When the SiH$_2$I$_2$* → SiH$_2$I* + I* elementary reaction on Si-terminated NiSi$_2$ ((111) facet) with an I precoverage of 6.1 per nm² (1.15 nm² surface supercell) is calculated with RPBE//rev-vdW-DF2 (remark: the reactant is unbound in this method, so this means little), the barrier height from the adsorbed reactant to the transition state is 1.48 eV.
When a complex of Cu at the Zn position and Si at the Zn position (Cu$_{\mathrm{Zn}}$–Si$_{\mathrm{Zn}}$) in B4 ZnO (charge +2, C1 symmetry, atom: the defect's Si, with 4 O as neighbours) is calculated with r2SCAN meta-GGA, the highest local vibrational mode (LVM) frequency with only this atom allowed to move is 646 cm-1, the Einstein wavenumber along the intermediate principal axis (all other atoms fixed) is 606 cm-1 and the lowest vibrational wavenumber from the single-atom partial Hessian (all other atoms frozen) is 601 cm-1.
When the Ru/o-HfO$_2$/Ru stack in short circuit ((111)-oriented Pca2_1 film, (0001)-oriented metal) (6 cation planes thick, hcp Ru strained to fit the film, abrupt single-domain model, polarization counted from cubic fluorite, with 1/2 H added for each outermost cation at its top interface) is calculated with LDA on r2SCAN+rVV10 geometries (remark: not checked against measurements), the up-minus-down polarization difference in n-type SBH, averaged over both electrodes is -0.12 eV and the energy per unit area for upward polarization relative to downward is -0.16 J/m^2.
When the reaction F(g) → F(surface) on Ag(111) surface carrying 6.9 adsorbed fluorine atoms per nm², with no termination before adsorption (surface unit cell of 0.86 nm²) is calculated with r2SCAN+rVV10 (remark: this method missed its lab check), the mean energy of reaction for building up this coverage from zero is -3.61 eV.
We ran r2SCAN+rVV10 on W_2 cluster on the clean RuAl(110) surface (lowest total energy among the structures sampled, no cluster-surface reaction) (remark: this method missed its lab check; the program warned about an electronic state; the slab's magnetism may be an artefact) and found that its energy per atom to break the cluster up completely into isolated adatoms on the surface is 0.16 eV, its dissociation energy for loss of one atom as an isolated adatom is 0.32 eV, its energy per atom relative to the bulk metal is 1.94 eV and its average binding energy per atom of the supported cluster, free-atom reference (positive = bound) is 6.41 eV.
When the metal atom (of those within 4 Å) whose 1s level changes most at an O vacancy (charge +2) in amorphous ternary oxide containing indium and zinc in a mole ratio of 2 to 1 is calculated with r2SCAN meta-GGA (remark: such values missed their lab check; a learned potential made the glass; some sites include a lasting rearrangement of the glass), the magnitude of the ⁶⁷Zn quadrupole coupling constant C_Q, averaged over 11 sites where the metal is Zn is 37.1 MHz, the unsigned ⁶⁷Zn QCC (C_Q), min. over 11 Zn sites is 13.3 MHz, the maximum absolute nuclear quadrupole coupling constant C_Q of zinc-67 among 11 sites where that atom is zinc is 60.0 MHz, the 1σ spread in the magnitude of C_Q(⁶⁷Zn) across 11 Zn sites is 16.6 MHz, the mean magnitude of the nuclear quadrupole coupling constant C_Q of ⁶⁷Zn over the 5 sites bonded to 3 O is 51.5 MHz and the mean magnitude of the nuclear quadrupole coupling constant C_Q of ⁶⁷Zn over the 5 sites bonded to 4 O is 27.1 MHz.
We ran B3LYP-D4/C-PCM on the third transition state in the aqueous cleavage of the Si-O bond of Si(OH)2F-OH by F⁻ with NH4⁺ (3 further explicit waters, etchant at 1 mol/L, its parts already together, associative path; at this point: Si-O breaks and H transfer) and found that its Si–O(leaving group) distance is 2.227 Å and its unsigned wavenumber of the imaginary mode is 168 cm-1.
When randomly distributed substitutional Zr on Ta sites in Ta (Im-3m, #229) (12.0 defects per 100 lattice sites, static lattice, directionally averaged) is calculated with r2SCAN + Kubo-Greenwood on PBEsol geometries (remark: spin-orbit coupling, which is left out, would probably raise it), the residual (zero-temperature) resistivity is 12.2 μΩ·cm and the concentration-normalised residual resistivity of the defects is 1.0 μΩ cm per % of sites.
We ran LAK on r2SCAN geometries on a Ga atom (bonded to 5 O at 1.87 to 2.12 Å) in amorphous In-Ga oxide (In:Ga = 1:5) (defect-free, quenched sample 7) (remark: such values missed their lab check; a learned potential made the glass) and found that its quadrupole interaction constant C_Q of the ⁷¹Ga nucleus is 23.2 MHz.
We ran transition-state theory with Eckart tunneling on r2SCAN-D4//ωB97X-D3(BJ) on In(C$_2$H$_5$)$_2$F + Zn(C$_2$H$_5$)$_2$ → In(C$_2$H$_5$)$_3$ + Zn(C$_2$H$_5$)F (gas-phase ligand exchange) (remark: not checked against measurements; part of the path wasn't followed, so the barrier may be higher; overstated, as the saddle lies below the reactants) and found that its log10(k$_∞$/cm³ molecule⁻¹ s⁻¹) at 100 °C is -12.1, its log10(k$_∞$/cm³ molecule⁻¹ s⁻¹) at 200 °C is -11.7, its log10(k$_∞$/cm³ molecule⁻¹ s⁻¹) at 300 °C is -11.8 and its log10(k$_∞$/cm³ molecule⁻¹ s⁻¹) at 400 °C is -12.3.
We ran HSE06 hybrid DFT on Ir at the Nb position (Ir$_{\mathrm{Nb}}$) in ferroelectric LiNbO$_3$ and found that its full width at half maximum of the emission band at 300 K for hole capture at charge -1 is 0.67 eV.
We ran rev-vdW-DF2 on boron-assisted abstraction IrCl3* + B* → IrCl2* + BCl* on Ir(111) precovered with 21.3 B per nm² (periodic surface cell of 1.03 square nanometres) (remark: this method missed its lab check on clean surfaces' barriers; the saddle has no imaginary mode on a rigid slab; the surface itself rearranges; the layer rearranges into a higher form than its reference, and a lower one may exist; the search may have missed a lower arrangement of the layer; the barrier may be too low, as DFT didn't follow the whole path; the clean surface's value is doubtful) and found that its coverage-induced shift of the transition-state energy from its clean-surface value, both relative to the gas phase is -0.90 eV.